According to r²SCAN, lautite (CuAsS) has a lightness in the CIE L*a*b* color space of 68, an a* of -3, a CIE b* of -1 and a CIELAB chroma C* of 3. At the r²SCAN level, orthorhombic zirconium gallium phosphide Zr3GaP (Cmcm) shows a lightness in the CIE L*a*b* color space of 74, an a* of 2, a CIE b* of 4 and a CIELAB chroma C* of 4. At the r2SCAN+U level, cubic strontium manganese oxide SrMn7O12 (Im-3) shows a lightness in the CIE L*a*b* color space of 46, an a* of 1, a CIE b* of 4 and a CIELAB chroma C* of 4. According to r²SCAN, orthorhombic intermetallic La2Cd3Sn3 (Pmmm) has a lightness in the CIE L*a*b* color space of 86, an a* of 1, a CIE b* of 5 and a CIELAB chroma C* of 5. According to r²SCAN, hexagonal intermetallic Zr5CuSn3 (P63/mcm) has a lightness in the CIE L*a*b* color space of 75, an a* of -2, a CIE b* of 3 and a CIELAB chroma C* of 4. At the r²SCAN level, monoclinic yttrium copper silicide YCu3Si2 (C2/m) shows a lightness in the CIE L*a*b* color space of 72, an a* of 1, a CIE b* of 1 and a CIELAB chroma C* of 2. According to r²SCAN, NbVW (P4/nmm) has a lightness in the CIE L*a*b* color space of 82, an a* of 0.00, a CIE b* of 3 and a CIELAB chroma C* of 3. At the r²SCAN level, cubic intermetallic LaAl7 (Fm-3m) shows a lightness in the CIE L*a*b* color space of 89, an a* of -2, a CIE b* of -4 and a CIELAB chroma C* of 4.